Simulation summary

crystal  space group  system  theory  result
Ba2AgPd3Zn4  No. 21  -  HSE  DOS near EF (about ±0.2 eV) 0.424 states/eV per atom
Cu4Al  I4/m  -  MS-PBEl  DOS near EF (about ±0.2 eV) 0.288 states/eV per atom
YPd4Cu2Si  No. 166  ε_biax = +1.5% in the (0001) plane  v2-sregTM  DOS near EF (about ±0.2 eV) 0.481 states/eV per atom
Ni3O  P6322  -  GGA-PBEsol  DOS near EF (about ±0.2 eV) 1.381 states/eV per atom; spin polarisation of the electronic states near the Fermi level 3.99 %; largest local spin magnetic moment μ_spin 0.294 μB
La2Au6Si  No. 164  -  r²SCAN+rVV10+SOC  DOS near EF (about ±0.2 eV) 0.495 states/eV per atom
AuCu  No. 221  -  sX-LDA  DOS near EF (about ±0.2 eV) 0.219 states/eV per atom; average electron speed at the Fermi level 15.56 10⁵ m/s
TiSnTaSe6  No. 156  -  HSE06+D3(BJ)  DOS near EF (about ±0.2 eV) 0.247 states/eV per atom
WMoN2  No. 187  lattice parameters set to NbMoN2 values  TM  DOS near EF (about ±0.2 eV) 0.547 states/eV per atom; average electron speed at the Fermi level 5.949 10⁵ m/s